Computed values

| Formula | Space group | Method | Seebeck coefficient S of the undoped material at 600 K [uV/K] | Seebeck coefficient S of the undoped material at 900 K [uV/K] |
|---|---|---|---|---|
| LaMgCuP2 | P3m1 | HSE06 with spin–orbit coupling | 49 | 27 |